According to r²SCAN+rVV10, LiCrS₂ (lithium chromium sulfide) (I4₁/amd) has an average electron effective mass of 0.40 m0.